First-principles data

Task: estimate the r2SCAN+rVV10 result for the removal of one surface atom as NO(g) on initially bare ZrN(100) in which 1.2 N per nm² have been substituted by O (surface area of 0.84 nm² per cell) (remark: not checked against measurements; an upper bound).
Answer: removal energy of the most easily removed site found, with surface species providing any ligands 10.41 eV

Task: estimate the r2SCAN+rVV10 result for the band of the symmetric stretch of H bonded to B and Mo (mixed with the antisymmetric stretch of H bonded to B and Mo; the 2nd highest in wavenumber of 3 such; one mode per cell) at the reacting site after the step BH3 → BH2* + H* on pristine Mo(110) slab (in-plane cell area of 1.1 nm²) (remark: such values missed their lab check in r2SCAN+rVV10; the product may have lower forms).
Answer: harmonic wavenumber 2193 cm-1 and harmonic freq. (deuterated, H → D) 1585 cm-1

Q: What does HSE06 give for C interstitial defect in the vicinity of the nitrided SiO₂/4H-SiC{0001} polar-face interface (0.6 Å into the amorphous SiO2 from interface 2, the C face, (000-1), of 4H-SiC against nitrided SiO2, bonded to 1 C + 3 Si at charge +2, bonded to 1 C + 2 Si at charge -4, Fermi level at the VBM of 4H-SiC, against graphite) (remark: one site in one model; includes a wider rearrangement of the stack; the defect moves or rebonds away from this site; not checked against measurements)?
A: The ΔH_f (q = -1) is 5.40 eV.

Q: What does DD-PBE0 on HSE06 geometries give for the In_{Hf}–Cuᵢ center in monoclinic hafnium oxide (spin-1/2 center with charge +1 and roughly C1 symmetry)?
A: The combined contribution of all copper atoms to the net spin magnetisation is 0.64 electrons, the combined contribution of all hafnium atoms to the net spin magnetisation is 0.00 electrons, the combined contribution of all indium atoms to the net spin magnetisation is 0.00 electrons and the combined contribution of all oxygen atoms to the net spin magnetisation is 0.37 electrons.

Q: What does RPBE//rev-vdW-DF2 give for the reaction 1/2 [CoCl2]2(g) + 5/3 SiH3N(CH3)2(g) → CoSi(s) + 2/3 SiCl3N(CH3)2(g) + CH3NCH2(g) + 3 H2(g) (remark: this method missed its lab check, putting depositions too far uphill)?
A: The reaction energy from total electronic energies is -1.86 eV, the thermodynamic driving force as ΔG of reaction at 200 °C, each gas at 1 bar is -3.24 eV, the thermodynamic driving force as ΔG of reaction at 300 °C, each gas at 1 bar is -3.47 eV and the thermodynamic driving force as ΔG of reaction at 400 °C, each gas at 1 bar is -3.71 eV.

Task: estimate the r2SCAN + SOC + Boltzmann transport result for L12 NbRu3 in Pm-3m (remark: the same calculation in r2SCAN missed its lab check).
Answer: intrinsic (phonon-limited) resistivity ρ at 295 K 13.2 micro-ohm cm and intrinsic (phonon-limited) resistivity ρ at 373 K 17.1 micro-ohm cm

Task: estimate the PW6B95-D3(BJ)//ωB97X-D3(BJ) result for the homogeneous gas-phase protolytic reaction between MoI₄ and H₂O₂ producing Mo(OOH)I₃ and HI (remark: the same calculation in ωB97M-V missed its lab check on activation energies).
Answer: transition-state enthalpy relative to the separated reactants at 298 K for the triplet pathway 30.6 kJ mol⁻¹

Task: estimate the r2SCAN on r2SCAN+rVV10 geometries result for the reaction Si-O + H2 → Si-H + H-O of one molecule with one Si-O bond in amorphous ZrSiO₄ network (attack at Si with 4 O nearest neighbors, breaking a typical 1.65 Å bond to O, which has 1 Si and 2 Zr neighbors and bond angles of 98° and 139° with that bond) (remark: the same calculation in r2SCAN+rVV10 missed its lab check on reaction energies; a learned potential made the glass; the search is unsure in glasses with a metal; the attacked bond doesn't fully break).
Answer: ΔE_r with respect to the isolated gas molecule and the empty glass host (exothermic if < 0) 1.95 eV

Task: estimate the r2SCAN result for tin diffusion by exchange with a vacancy in ScAl in Pm3̄m (Sn substituting for Sc together with an Sc vacancy as the initial state, whose lowest-energy solute-vacancy complex places Sn on an Al site) (remark: not checked against measurements; may not be converged with the cell's size; the host rearranges differently round the pair and the lone vacancy).
Answer: binding energy of the solute–vacancy pair (positive values mean binding) 0.66 eV

Task: estimate the r2SCAN on HSE06 geometries result for the Ge_{Si}–Liᵢ center in quartz (silica) in P3₂21 (charge 0, spin 1/2, about C1 symmetry, nucleus: Ge with 4 O at 1.78 to 2.01 Å, part of the defect and with the most spin) (remark: this charge is never the stable one).
Answer: ⁷³Ge NQCC (eQV_zz/h) -35.4 MHz and site spin magnetisation (Voronoi-cell integration) 0.460 electrons

Q: What does PBE0-D3(BJ)//ωB97X-D3(BJ) give for the gas-phase dissociative electron attachment e⁻ + As(OH)(OiPr)2 → As(OH)(OiPr)⁻ + OiPr (remark: not checked against measurements)?
A: The E_th (thermochemical, 0 K) is 2.47 eV.

Q: What does transition-state theory on PBE0-D3(BJ) on r2SCAN+rVV10 geometries give for one He atom in silicon-rich amorphous SiN:H network in which H makes up 13% of the atoms (Si₅₂N₅₆H₁₆ cell) (remark: not checked against measurements; the glass is a bond-switching model; uncertain by an order of magnitude or more; a real film may be far more permeable)?
A: The base-10 logarithm of the dilute-gas permeability P in mol/(m s Pa) at 25 °C, median across 5 cells is -34.6, the base-10 logarithm of the dilute-gas permeability P in mol/(m s Pa) at 200 °C, median across 5 cells is -26.8 and the base-10 logarithm of the dilute-gas permeability P in mol/(m s Pa) at 400 °C, median across 5 cells is -22.8.

Task: estimate the r2SCAN+rVV10 result for the reaction Si-C + H2S → Si-SH + H-C of one molecule with one Si-C bond in amorphous Si₄₀C₄₄H₆₀ (SiC:H, [H] = 42 at.%) (at the bond with the most stable TS found) (remark: barely checked against measurements; the glass is a bond-switching model; probably about 0.2 eV too low, to judge by coupled cluster on molecules).
Answer: activation energy relative to the molecule's lowest-energy state next to the bond 1.05 eV

Task: estimate the RPBE//r2SCAN+rVV10 result for the reaction O(surface) + Cl2(g) → 2 Cl(surface) + 1/2 O2(g) on Cu₂O(111), initially unterminated, after 7.3 O/nm² were exchanged for 2 Cl each (surface area of 1.24 nm² per cell) (remark: not checked against measurements; a rebuilt layer, which a real surface needn't reach).
Answer: ΔE_r averaged over coverage from 0 to this value -0.95 eV

Task: estimate the PBE0-D3(BJ)/SMD//B3LYP-D4 result for Si–O bond cleavage in Si(OH)₃-OSi(OH)₂F (a cluster model of SiO₂) by F⁻ in aqueous solution (extra explicit waters: 3, etchant: 1 M, mechanism: associative) (remark: this method missed its lab check; the change with temperature is unreliable).
Answer: log10 of the Eyring rate constant per bond (s⁻¹) at 80 °C and 1 M etchant 4.7

Task: estimate the PBE0-D3(BJ)/SMD//B3LYP-D4 with no outer waters result for the aqueous complexation of [Ru(C₂H₇NO)(H₂O)₄]²⁺ by C₂H₇NO yielding [Ru(C₂H₇NO)₂(H₂O)₂]²⁺ + 2 H₂O (ligand, in any protonation state: ethanolamine) (remark: the same calculation in ωB97M-V/SMD missed its lab check; the method's mean absolute error on like measurements is 10.0 log units).
Answer: log10 K_assoc at T = 25 °C 11.9

Task: estimate the ωB97X-D3(BJ) result for the post-reaction complex of the ligand exchange Ti(C₂H₅)Cl₃ + Zn(C₂H₅)₂ → Ti(C₂H₅)₂Cl₂ + Zn(C₂H₅)Cl in the gas phase (singlet state).
Answer: entropy difference ΔS vs. free reactants (298 K, 1 bar) -180.4 J/(mol K), d(Cl–Zn) of the additional bond between the reactants 2.29 angstrom, Mayer bond order of the additional Cl–Zn bond between the two reactants 0.55 and overall charge on the first reactant's atoms by Hirshfeld (stockholder) partitioning -0.19 e

Task: estimate the one-shot HSE06 on r2SCAN+rVV10 orbitals and geometries result for an isolated slab of 6 cation layers cut parallel to the (100) plane of β-Ga₂O₃ (space group C2/m) (indexed on a 12.2 × 3.0 × 5.8 Å cell, 2×1 cell, bare, doped with 2 N for O and 1 O vacancy per 35 Å² cell, dopants in the second cation layer) (remark: the same calculation in r2SCAN+rVV10 missed its lab check).
Answer: energy of segregation from the center of the slab (negative if exothermic) 0.337 eV per N

Task: estimate the RPBE on rescaled r2SCAN geometries result for a pair of substitutional manganese atoms on the Ru sublattice of ruthenium (Ru) in P6₃/mmc (96-atom host supercell) (remark: the same calculation in r2SCAN missed its lab check on indium's pairs in Cu and Ag; the functionals find different magnetic states).
Answer: E_bind for the most energetically favourable geometry found (positive if bound) 0.039 eV

Q: What does r2SCAN give for the Al_{Zn}–P_{Te} center in zinc-blende ZnTe (charge 0, C3v symmetry, further mode above the host's phonon bands: the only one calculated, largest on a Zn with 4 Te as neighbours) (remark: the defect has a further local mode, which wasn't calculated; further local modes may be missing)?
A: The harmonic wavenumber is 231 cm-1.

Task: estimate the HSE06 result for the F_{O}–P_{Si} center in hafnium silicate (HfSiO₄) in I4₁/amd (charge +1, spin 1/2, about Cs symmetry, nucleus: O with 1 P at 1.54 Å and 2 Hf at 2.20 to 2.41 Å, 1.54 Å from the atom with the most spin, mean of 2 alike) (remark: this charge is never the stable one).
Answer: oxygen-17 hyperfine interaction tensor eigenvalue closest to zero -19.6 MHz, intermediate-magnitude principal value of the ¹⁷O hyperfine tensor -20.2 MHz, ¹⁷O HFC principal value A_ii (greatest in magnitude) -68.1 MHz and core-polarization contribution to the ¹⁷O isotropic hyperfine coupling constant 12.6 MHz

Task: estimate the r2SCAN result for a Ga atom (with a share of the trapped electrons; neighbours O at 1.91, 1.93 and 1.94 Å; nearest metal Ga at 2.52 Å; 1.52 Å from the defect) at an O vacancy (charge 0; the missing O was bonded to 2 Ga and 1 Zn; nearest metals Ga at 1.5 Å, Ga at 1.6 Å, Zn at 2.7 Å, Ga at 3.0 Å and Ga at 3.5 Å) in amorphous In-Ga-Zn oxide (In:Ga:Zn = 1:4:1) (remark: such values missed their lab check; a learned potential made the glass).
Answer: gallium-71 quadrupolar coupling C_Q 35.5 MHz and η_Q 0.29

Task: estimate the r2SCAN+rVV10 on rev-vdW-DF2 geometries result for an ordered monolayer of the phosphonic acid C6H7O3P (R-PO(OH)2 → RPO3H* + H*, R = phenyl, H* on a surface anion) on bare (101̄0) surface of GaN (remark: this kind of calculation missed its lab check; at one density or more, protons moved, so the layer isn't quite the equation's product).
Answer: packing density with the lowest energy per molecule among 2.43, 3.04 and 4.06 3.04 molecules/nm²

Q: What does r2SCAN+rVV10 with HSE06 band edges give for B on Sb's site in Al4Sb3As in P-43m (an ordered alloy, in the growth that favours it most, with chemical potentials relative to the elements of -0.1 eV for B and -0.48 eV for Sb) (remark: not converged with the cell's size; not checked against measurements)?
A: The E_form at the VBM (q = -1) is 3.06 eV.